Computed values

Crystal & Symmetry & System & Functional & Remark & Result \\
\hline
A-type lanthana & - & Al–vacancy complex (Al_La–V_La), q = -3, point group C1, approximately Cs & r2SCAN & - & mean separation of the defect's aluminum atom from 4 neighbouring oxygen atoms 1.801 angstrom; total magnetic moment (spin contribution) 0 μ_B \\
HZO & Pc, #7 & C–Ga complex (C_O–Ga_Hf), atomically ordered alloy, global-minimum geometry for each charge state q & DD-r2SCAN & not checked against measurements & lowest diagonal component of the elastic dipole tensor in its principal axes, for charge state -3 and a Fermi level at the valence band edge (positive if it swells the crystal) 5.1 eV; second-largest principal value of the elastic dipole tensor Pij at q = -3 with the Fermi level at the valence band edge (positive sign for expansion) 16.7 eV; highest elastic dipole principal value for the defect with charge -3, Fermi level at the top of the valence band (expansion positive) 22.2 eV \\
gas-phase protolysis Co(EtCp)2 + HI → Co(EtCp)I + EtCpH & - & EtCpH: 1-ethylcyclopentadiene & r2SCAN-D4//ωB97X-D3(BJ) & the same calculation in ωB97M-V missed its lab check on activation energies & H(TS) − H(separated reactants) at 298 K, doublet path, step 2 of 2 14.4 kJ/mol \\
otherwise H-saturated Ge(110) & - & reaction Si(SiH3)4(g) → Si(SiH3)3* + SiH3* (dissociative adsorption) at two bonded surface atoms (bare Ge and bare Ge), 1.36 nm² supercell & HSE06-D3(BJ)//r2SCAN+rVV10 with a ωB97M-V cluster correction & r2SCAN+rVV10 missed its lab check on barriers & barrier height referenced to the adsorbed state 1.24 eV; apparent barrier referenced to separated reactants 0.49 eV; reverse barrier 2.64 eV; overall energy barrier (largest rise from any state to a later one) 1.24 eV \\
gas-phase oxidative addition NbHCp2 + HI → NbH2Cp2I & - & - & PBE0-D3(BJ) on a saddle from the learned potential OrbMol-v2 & not checked against measurements; DFT didn't confirm this saddle & triplet-path TS energy relative to the isolated reactants (electronic, no ZPE) 103.2 kJ/mol \\
hydroxylated rutile-phase SnO2(110) with 4.7 on-top OH and 4.7 bridging OH per square nanometre & - & surface O atom (bonded to 3 Sn, and to Zn of the adsorbate; 2.1 Å below the adsorbate-free surface's top heavy atom) beside the adsorbed product of the step O-H* + O-ZnEt* → (O)2Zn* + C2H6 (earlier: ZnEt2 binds at O-H and loses Et as C2H6), θ = 0.78 nm⁻² & HSE06 ΔSCF on r2SCAN+rVV10 geometries & its lab check passed, but had no case like this; the product may have lower forms & O 1s binding energy (referenced to the vacuum level of the adsorbate-free surface, calibrated to one measured line) 536.17 eV; ΔEB(O 1s) relative to the substrate line 0.14 eV \\
aluminum nitride & - & Li–Ti complex (Li_Al–Ti_Al), charge 0, spin 1/2, about Cs symmetry, nucleus: Al with 4 N at 1.87 to 1.91 Å, 1.89 Å from the atom with the most spin, mean of 2 alike & PBEsol on HSE06 geometries & the isotropic part lacks core polarization & isotropic ²⁷Al HFCC -19.4 MHz; ²⁷Al anisotropic hyperfine constant b (A∥ = a + 2b) 0.67 MHz \\
otherwise H-covered Si(111) & - & band of the scissor of BH2 bonded to Si (one mode per cell) at the reacting site after the step BH3(g) → BH2* + H* (at two neighbouring top atoms (bare Si and bare Si)), 1.2 nm² cell & r2SCAN+rVV10 & the product may have lower forms & harmonic frequency 1132 1/cm; harmonic frequency of the deuterated isotopologue (D replacing H) 864 1/cm \\
amorphous LaAlO3 & - & one He atom, at one cell's lowest site, centred 2.56 Å from the nearest atom of the undisturbed glass, closest contacts He to O 2.62 Å and He to O 2.62 Å & PBE0-D3(BJ) on r2SCAN+rVV10 geometries & not checked against measurements; a learned potential made the glass & incorporation energy E_inc (free-gas reference, negative means bound) 0.17 eV \\
rutile (titanium dioxide) & - & Cu substitutional on Ti (Cu_Ti), N↑ − N↓ equivalent to 1 μB at q = -2 and 0 μB at q = -3 & HSE06 & depends on the cell's size & (2-/3-) defect level above the top of the valence band 2.88 eV; (2-/3-) defect level below the bottom of the conduction band 0.54 eV \\
single W adatom on the Os(0001) surface & - & - & transition-state theory on r2SCAN+rVV10 & this method missed its lab check on barriers & k_hop per path along the easiest direction (T = 25 °C) 2.9 s⁻¹; k_hop per path along the easiest direction (T = 100 °C) 730 s⁻¹; k_hop per path along the easiest direction (T = 250 °C) 400000 s⁻¹; k_hop per path along the easiest direction (T = 400 °C) 1.3e+07 s⁻¹ \\
NiSi2 & Fm-3m & Ca on Si's site & r2SCAN & - & net Bader charge of calcium 1.19 e; magnetic moment on the Ca atom 0 μ_B; Ω_rel 13.0 Å³; d_min(Ca-Ni) 2.52 angstrom; d_min(Ca-Si) 2.78 angstrom \\
C-type yttria & - & In–vacancy complex (In_Y–V_Y), at the lowest point of the migration energy curve & r2SCAN & a rival form or path lies close; an unsure charge correction; not checked against measurements & relaxation volume (charge state -3, electron reservoir at the VBM) 9.4 Å³; defect relaxation volume in charge state -3 at EF = E_CBM -3.7 Å³ \\
the reaction CH2C(CH)O* → CHC(CH)O* + H* on Al/Ru-terminated RuAl(110) & - & - & rev-vdW-DF2 & not checked against measurements & reaction energy at infinite separation of the adsorbed species 0.39 eV \\
Si–H bond-breaking reaction of SiH(OH)2-H with water in the aqueous phase & - & associative pathway in pure water, 3 extra explicit H2O & r2SCAN-D4/SMD//B3LYP-D4 & this method missed its lab check; the change with temperature is unreliable & log10 k (Eyring, per bond, k in s⁻¹, 80 °C, pure water) 0.0; log10 k (Eyring, per bond, k in s⁻¹, 160 °C, pure water) 0.9 \\
amorphous InGaZnO4 & - & O atom (neighbours In at 2.06 Å (which has 4 O), In at 2.07 Å (4 O), In at 2.17 Å (6 O); 2.48 Å from the defect) at an O vacancy (charge +2; the missing O was bonded to 3 In; nearest metals In at 2.1 Å, In at 2.2 Å, In at 2.4 Å, Ga at 3.2 Å and In at 3.3 Å), 1 eV broadening, energy scale calibrated to ZnO's measured peak & r2SCAN with a full core hole & not checked against measurements; a learned potential made the glass & σ_peak (O K-edge absorption, 1st of 2 peaks) 1.13 Mb; X-ray absorption cross-section σ at the 2nd of 2 O K-edge peaks 0.69 Mb \\
N-vacancy defect near the interface of pseudomorphically strained Al0.25Ga0.75N on GaN(0001) & - & 1.6 Å into the Al0.25Ga0.75N from interface 2, the N face, (000-1), of GaN against Al0.25Ga0.75N & r2SCAN & one site in one model; one charge is only metastable; the same calculation in HSE06 missed its lab check & +3/+2 trap level above the GaN valence band edge -0.10 eV; +3/+1 trap level above the GaN valence band edge -0.11 eV; +2/+1 trap level above the GaN valence band edge -0.13 eV; +1/0 trap level above the GaN valence band edge 2.47 eV; 0/-1 trap level above the GaN valence band edge 2.72 eV \\
3C-SiC & F-43m & O on C's site next to a vacancy of Si, in its lowest form at each charge & HSE06 & the spin is unsure; not checked against measurements & lowest principal value of the force dipole tensor at defect charge q = 0 (positive when it dilates the crystal) -5.2 eV; second-largest principal component of the elastic dipole tensor for charge state 0 (positive if the defect expands the lattice) -5.2 eV; largest eigenvalue of the defect force-dipole tensor at charge 0 (positive when the defect expands the lattice) 5.6 eV \\
B-tantala & - & Pb substitutional on Ta (Pb_Ta) & DD-RSH-CAM & a further charge may be stable; this method missed its lab check & highest stable charge state 0.00 e \\
gas-phase dissociative ionization e⁻ + Si(CH2SiMe3)F3 → SiF3⁺ + CH2SiMe3 + 2 e⁻ & - & - & CCSD(T)//ωB97X-D3(BJ) & not checked against measurements & thermodynamic threshold (T = 0 K) 13.50 eV \\
clean m-ZrO2(-111) & - & reaction TiCl4 → TiCl3* + Cl* (dissociative adsorption), cell area 1.33 nm² & r2SCAN+rVV10 & charges from the smooth valence density & Bader partial charge q of the Zr reaction center in the transition state 2.66 e; Bader partial charge q of the O reaction center in the transition state -1.16 e; Bader partial charge q of the Ti reaction center in the transition state 2.13 e; Bader partial charge q of the Cl reaction center in the transition state -0.69 e \\
ditantalum silicide & I4/mcm, #140 & unsupported (101) film with a thickness of 0.78 nm, made, 12 atomic layers, Ta termination top and bottom, bulk-truncated d12(Ta–Si) = 0.34 Å & RPBE on rescaled r2SCAN geometries & - & density of states at the Fermi level 0.884 states/(eV atom) \\
SiHCH3* → SiCH3* + H* on the Mo/Si-terminated (110) surface of tetragonal MoSi2 & - & - & harmonic transition-state theory on rev-vdW-DF2 & this method missed its lab check on barriers; no saddle was found on the path & log10(k1/s⁻¹), forward step, T = 200 °C 13.0; log10(k1/s⁻¹), forward step, T = 300 °C 13.1; log10(k1/s⁻¹), forward step, T = 400 °C 13.1; base-10 logarithm of the per-site reverse rate constant in s⁻¹ at 300 °C and unit coverages 12.9 \\
diffusion of the N self-interstitial along the Σ17 (410)[001] symmetric tilt grain boundary in rock-salt TiN & - & - & r2SCAN & not checked against measurements & migration barrier along [001] 0.88 eV \\